Relaxed structures from a DFT study of TiBr4 adsorbed on Al-terminated Al3Ti(110) precovered with 7.1 Br per nm²

They can include metastable forms and reference structures, such as a clean host or a free molecule. Learned potentials proposed many of the starting structures, and made any amorphous part.

A slab (Al66Br14Ti19), relaxed in rev-vdW-DF2 with the first 48 atoms held:
99
Lattice="10.842 0 0 -2.7105 12.9145 0 0 0 30" pbc="T T F"
Al 1.355 2.152 6
Al 4.066 2.152 6
Al 6.776 2.152 6
Al 9.487 2.152 6
Al -1.355 6.457 6
Al 1.355 6.457 6
Al 4.066 6.457 6
Al 6.776 6.457 6
Al -1.355 10.762 6
Al 1.355 10.762 6
Al 4.066 10.762 6
Al 6.776 10.762 6
Al 0 0 7.355
Ti 2.711 0 7.355
Al 5.421 0 7.355
Ti 8.132 0 7.355
Ti 0 4.305 7.355
Al 2.71 4.305 7.355
Ti 5.421 4.305 7.355
Al 8.132 4.305 7.355
Al 0 8.61 7.355
Ti 2.711 8.61 7.355
Al 5.421 8.61 7.355
Ti 8.131 8.61 7.355
Al 1.355 2.152 8.71
Al 4.066 2.152 8.71
Al 6.776 2.152 8.71
Al 9.487 2.152 8.71
Al -1.355 6.457 8.71
Al 1.355 6.457 8.71
Al 4.066 6.457 8.71
Al 6.776 6.457 8.71
Al -1.355 10.762 8.71
Al 1.355 10.762 8.71
Al 4.066 10.762 8.71
Al 6.776 10.762 8.71
Ti 0 0 10.066
Al 2.711 0 10.066
Ti 5.421 0 10.066
Al 8.132 0 10.066
Al 0 4.305 10.066
Ti 2.71 4.305 10.066
Al 5.421 4.305 10.066
Ti 8.132 4.305 10.066
Ti 0 8.61 10.066
Al 2.711 8.61 10.066
Ti 5.421 8.61 10.066
Al 8.131 8.61 10.066
Al 1.342 2.126 11.418
Al 4.075 2.131 11.425
Al 6.786 2.133 11.381
Al 9.472 2.131 11.381
Al 1.358 6.454 11.382
Al 4.075 6.456 11.378
Al 4.049 10.747 11.371
Al -1.345 10.791 11.357
Al 1.361 10.762 11.391
Al 6.776 10.792 11.419
Al -1.335 6.475 11.503
Al 6.77 6.477 11.507
Ti -0.006 4.294 12.716
Ti 5.431 4.296 12.714
Ti 8.143 8.655 12.714
Ti 2.695 0.02 12.795
Ti 8.123 0.003 12.815
Al 8.134 4.291 12.796
Ti 2.732 8.55 12.837
Al 5.394 0.019 12.95
Al 10.838 0.008 12.942
Al 0.039 8.636 12.869
Al 5.426 8.62 12.866
Al 2.716 4.227 12.981
Al 6.646 2.249 13.99
Al 9.603 2.244 14.005
Al -1.428 10.691 13.975
Al 1.366 10.785 14.019
Al 4.132 10.824 13.983
Al 1.337 6.381 14.069
Al 4.112 6.374 14.065
Al 4.048 2.147 14.24
Al 1.37 2.157 14.215
Al 6.777 10.705 14.21
Al 6.464 5.241 14.966
Al -1.026 5.251 14.965
Br 8.148 7.343 14.991
Br 8.102 1.08 15.633
Br 2.878 9.55 15.726
Br -0.134 11.716 15.842
Br 0.759 2.099 16.52
Br 0.601 6.438 16.498
Br 4.858 6.421 16.505
Br 4.559 2.055 16.56
Br 6.639 10.642 16.566
Br 8.143 4.496 16.744
Br 8.616 8.104 18.814
Br 1.304 9.458 19.161
Br -1.667 11.826 19.357
Ti -0.903 9.692 19.891
Br -1.009 9.372 22.195

A slab (Al66Br14Ti19), relaxed in rev-vdW-DF2 with the first 48 atoms held:
99
Lattice="10.842 0 0 -2.7105 12.9145 0 0 0 30" pbc="T T F"
Al 1.355 2.152 6
Al 4.066 2.152 6
Al 6.776 2.152 6
Al 9.487 2.152 6
Al -1.355 6.457 6
Al 1.355 6.457 6
Al 4.066 6.457 6
Al 6.776 6.457 6
Al -1.355 10.762 6
Al 1.355 10.762 6
Al 4.066 10.762 6
Al 6.776 10.762 6
Al 0 0 7.355
Ti 2.711 0 7.355
Al 5.421 0 7.355
Ti 8.132 0 7.355
Ti 0 4.305 7.355
Al 2.71 4.305 7.355
Ti 5.421 4.305 7.355
Al 8.132 4.305 7.355
Al 0 8.61 7.355
Ti 2.711 8.61 7.355
Al 5.421 8.61 7.355
Ti 8.131 8.61 7.355
Al 1.355 2.152 8.71
Al 4.066 2.152 8.71
Al 6.776 2.152 8.71
Al 9.487 2.152 8.71
Al -1.355 6.457 8.71
Al 1.355 6.457 8.71
Al 4.066 6.457 8.71
Al 6.776 6.457 8.71
Al -1.355 10.762 8.71
Al 1.355 10.762 8.71
Al 4.066 10.762 8.71
Al 6.776 10.762 8.71
Ti 0 0 10.066
Al 2.711 0 10.066
Ti 5.421 0 10.066
Al 8.132 0 10.066
Al 0 4.305 10.066
Ti 2.71 4.305 10.066
Al 5.421 4.305 10.066
Ti 8.132 4.305 10.066
Ti 0 8.61 10.066
Al 2.711 8.61 10.066
Ti 5.421 8.61 10.066
Al 8.131 8.61 10.066
Al 1.341 2.127 11.414
Al 4.075 2.132 11.421
Al 6.787 2.133 11.379
Al 9.472 2.131 11.382
Al 1.357 6.455 11.381
Al 4.076 6.456 11.378
Al 4.05 10.747 11.373
Al -1.345 10.791 11.358
Al 1.361 10.761 11.392
Al 6.777 10.791 11.422
Al -1.335 6.474 11.503
Al 6.771 6.477 11.507
Ti -0.007 4.294 12.714
Ti 5.433 4.297 12.709
Ti 8.144 8.654 12.716
Ti 2.695 0.022 12.793
Ti 8.122 0.002 12.819
Al 8.135 4.29 12.794
Ti 2.731 8.548 12.84
Al 10.838 0.005 12.944
Al 0.039 8.638 12.87
Al 5.427 8.619 12.869
Al 5.394 0.017 12.956
Al 2.716 4.23 12.968
Al 6.646 2.248 13.985
Al 9.604 2.242 14.009
Al -1.423 10.695 13.981
Al 1.366 10.787 14.025
Al 4.131 10.82 13.988
Al 1.333 6.379 14.067
Al 4.114 6.368 14.064
Al 1.372 2.157 14.202
Al 4.048 2.153 14.226
Al 6.778 10.702 14.219
Al -1.031 5.249 14.964
Al 6.464 5.229 14.969
Br 8.148 7.339 14.997
Br 8.094 1.074 15.632
Br 2.879 9.521 15.726
Br -0.13 11.701 15.868
Br 0.746 2.126 16.502
Br 4.518 2.16 16.548
Br 0.598 6.438 16.5
Br 4.854 6.403 16.503
Br 6.76 10.648 16.579
Br 8.148 4.483 16.743
Br 3.397 12.091 18.53
Br 9.502 0.664 19.313
Br 6.368 2.73 19.865
Ti 7.275 0.585 19.982
Br 4.414 12.687 22.159

A slab (Al66Br14Ti19), relaxed in rev-vdW-DF2 with the first 48 atoms held:
99
Lattice="10.842 0 0 -2.7105 12.9145 0 0 0 30" pbc="T T F"
Al 1.355 2.152 6
Al 4.066 2.152 6
Al 6.776 2.152 6
Al 9.487 2.152 6
Al -1.355 6.457 6
Al 1.355 6.457 6
Al 4.066 6.457 6
Al 6.776 6.457 6
Al -1.355 10.762 6
Al 1.355 10.762 6
Al 4.066 10.762 6
Al 6.776 10.762 6
Al 0 0 7.355
Ti 2.711 0 7.355
Al 5.421 0 7.355
Ti 8.132 0 7.355
Ti 0 4.305 7.355
Al 2.71 4.305 7.355
Ti 5.421 4.305 7.355
Al 8.132 4.305 7.355
Al 0 8.61 7.355
Ti 2.711 8.61 7.355
Al 5.421 8.61 7.355
Ti 8.131 8.61 7.355
Al 1.355 2.152 8.71
Al 4.066 2.152 8.71
Al 6.776 2.152 8.71
Al 9.487 2.152 8.71
Al -1.355 6.457 8.71
Al 1.355 6.457 8.71
Al 4.066 6.457 8.71
Al 6.776 6.457 8.71
Al -1.355 10.762 8.71
Al 1.355 10.762 8.71
Al 4.066 10.762 8.71
Al 6.776 10.762 8.71
Ti 0 0 10.066
Al 2.711 0 10.066
Ti 5.421 0 10.066
Al 8.132 0 10.066
Al 0 4.305 10.066
Ti 2.71 4.305 10.066
Al 5.421 4.305 10.066
Ti 8.132 4.305 10.066
Ti 0 8.61 10.066
Al 2.711 8.61 10.066
Ti 5.421 8.61 10.066
Al 8.131 8.61 10.066
Al 1.341 2.127 11.417
Al 4.075 2.132 11.418
Al 6.787 2.132 11.379
Al 9.472 2.131 11.382
Al 1.357 6.454 11.381
Al 4.075 6.456 11.377
Al 4.049 10.747 11.373
Al -1.345 10.791 11.358
Al 1.361 10.761 11.392
Al 6.777 10.792 11.422
Al -1.335 6.474 11.504
Al 6.77 6.477 11.507
Ti -0.009 4.292 12.716
Ti 5.431 4.297 12.707
Ti 8.143 8.654 12.717
Ti 2.695 0.023 12.793
Ti 8.122 0.002 12.82
Al 8.133 4.29 12.794
Ti 2.73 8.548 12.84
Al 10.837 0.004 12.944
Al 0.038 8.638 12.87
Al 5.426 8.618 12.87
Al 5.394 0.017 12.956
Al 2.713 4.229 12.969
Al 6.644 2.248 13.988
Al 9.601 2.241 14.005
Al -1.423 10.695 13.982
Al 1.367 10.787 14.024
Al 4.13 10.819 13.986
Al 1.33 6.378 14.066
Al 4.111 6.367 14.062
Al 1.367 2.157 14.214
Al 4.043 2.152 14.212
Al 6.776 10.704 14.221
Al -1.032 5.247 14.965
Al 6.461 5.231 14.969
Br 8.146 7.339 14.997
Br 8.101 1.083 15.637
Br 2.875 9.503 15.712
Br -0.119 11.698 15.865
Br 0.762 2.102 16.519
Br 4.555 2.196 16.529
Br 0.596 6.435 16.5
Br 4.85 6.41 16.5
Br 6.797 10.666 16.583
Br 8.139 4.488 16.746
Br 3.619 12.005 18.439
Br 2.873 0.278 19.553
Ti 5.153 0.34 20.026
Br 5.944 2.537 20.042
Br 2.804 12.309 22.123

A slab (Al66Br14Ti19), relaxed in rev-vdW-DF2 with the first 48 atoms held:
99
Lattice="10.842 0 0 -2.7105 12.9145 0 0 0 30" pbc="T T F"
Al 1.355 2.152 6
Al 4.066 2.152 6
Al 6.776 2.152 6
Al 9.487 2.152 6
Al -1.355 6.457 6
Al 1.355 6.457 6
Al 4.066 6.457 6
Al 6.776 6.457 6
Al -1.355 10.762 6
Al 1.355 10.762 6
Al 4.066 10.762 6
Al 6.776 10.762 6
Al 0 0 7.355
Ti 2.71 0 7.355
Al 5.421 0 7.355
Ti 8.132 0 7.355
Ti 0 4.305 7.355
Al 2.71 4.305 7.355
Ti 5.421 4.305 7.355
Al 8.132 4.305 7.355
Al 0 8.61 7.355
Ti 2.71 8.61 7.355
Al 5.421 8.61 7.355
Ti 8.132 8.61 7.355
Al 1.355 2.152 8.71
Al 4.066 2.152 8.71
Al 6.776 2.152 8.71
Al 9.487 2.152 8.71
Al -1.355 6.457 8.71
Al 1.355 6.457 8.71
Al 4.066 6.457 8.71
Al 6.776 6.457 8.71
Al -1.355 10.762 8.71
Al 1.355 10.762 8.71
Al 4.066 10.762 8.71
Al 6.776 10.762 8.71
Ti 0 0 10.066
Al 2.71 0 10.066
Ti 5.421 0 10.066
Al 8.132 0 10.066
Al 0 4.305 10.066
Ti 2.71 4.305 10.066
Al 5.421 4.305 10.066
Ti 8.132 4.305 10.066
Ti 0 8.61 10.066
Al 2.71 8.61 10.066
Ti 5.421 8.61 10.066
Al 8.132 8.61 10.066
Al 1.343 2.125 11.417
Al 4.075 2.131 11.425
Al 6.786 2.133 11.379
Al 9.473 2.131 11.383
Al 1.357 6.454 11.379
Al 4.076 6.456 11.377
Al 4.048 10.749 11.371
Al -1.345 10.793 11.358
Al 1.359 10.763 11.388
Al 6.776 10.791 11.424
Al -1.335 6.475 11.503
Al 6.771 6.478 11.508
Ti -0.007 4.292 12.712
Ti 5.434 4.3 12.711
Ti 8.143 8.653 12.718
Ti 2.696 0.018 12.805
Ti 8.123 0.002 12.819
Al 8.135 4.29 12.795
Ti 2.731 8.548 12.837
Al 5.397 0.021 12.949
Al 10.835 0.007 12.938
Al 0.039 8.635 12.872
Al 5.427 8.62 12.871
Al 2.717 4.233 12.972
Al 9.603 2.242 14.01
Al 6.649 2.251 13.985
Al -1.429 10.689 13.97
Al 1.374 10.781 14.007
Al 4.132 10.82 13.985
Al 1.334 6.378 14.065
Al 4.112 6.373 14.064
Al 1.372 2.166 14.203
Al 4.052 2.16 14.233
Al 6.777 10.704 14.227
Al -1.026 5.237 14.965
Al 6.469 5.244 14.964
Br 8.159 7.341 15.004
Br 8.09 1.073 15.635
Br 2.855 9.549 15.731
Br -0.126 11.838 15.758
Br 0.737 2.098 16.504
Br 0.616 6.384 16.501
Br 4.859 6.421 16.499
Br 4.541 2.115 16.56
Br 6.715 10.645 16.59
Br 8.141 4.487 16.743
Br -0.763 9.415 18.611
Br 2.159 11.835 18.882
Br 2.713 8.109 19.405
Ti 1.226 9.876 19.742
Br 0.8 10.132 22.016
